First-principles data

* amorphous InGaZnO4 with a low mass density of 5.53 g cm⁻³, Ga atom (bonded to 4 O; 3.69 Å from the defect) at interstitial H (charge -1; as H on metal; nearest metals In at 1.7 Å, Ga at 2.9 Å, In at 2.9 Å, Ga at 3.4 Å and Ga at 3.5 Å): r²SCAN (remark: not checked against measurements; a learned potential made the glass; usually not the lowest form at this charge; includes a lasting rearrangement of the glass; without the cell's charged background, about 0.2 eV higher per unit of positive charge; with the core hole its sign may differ) initial-state Ga 1s binding-energy shift (relative to its element's mean in the defect-free film) -0.13 eV, initial-state Ga 1s binding-energy shift (relative to the same atom without the defect) 0.06 eV
* amorphous Ga2O3 (a-Ga2O3), Ga atom (bonded to 6 O; 2.65 Å from the defect) at interstitial H (charge +1; as a hydroxyl; nearest metals Ga at 2.3 Å, Ga at 2.6 Å, Ga at 2.7 Å, Ga at 2.8 Å and Ga at 2.9 Å): r²SCAN (remark: not checked against measurements; a learned potential made the glass; includes a lasting rearrangement of the glass; without the cell's charged background, about 0.2 eV higher per unit of positive charge; with the core hole its sign may differ) initial-state Ga 1s binding-energy shift (relative to its element's mean in the defect-free film) -0.23 eV, initial-state Ga 1s binding-energy shift (relative to the same atom without the defect) 0.28 eV
* amorphous Ga-Zn mixed oxide with a molar Ga-to-Zn ratio of 1:1, Ga atom (bonded to 4 O; 3.30 Å from the defect) (the higher in shift of 2 such) at an O vacancy (charge 0; the missing O was bonded to 1 Ga and 3 Zn; nearest metals Zn at 1.5 Å, Ga at 1.7 Å, Zn at 1.8 Å, Zn at 2.5 Å and Ga at 3.3 Å): r²SCAN (remark: not checked against measurements; a learned potential made the glass; with the core hole its sign may differ) initial-state Ga 1s binding-energy shift (relative to its element's mean in the defect-free film) -0.40 eV, initial-state Ga 1s binding-energy shift (relative to the same atom without the defect) -0.14 eV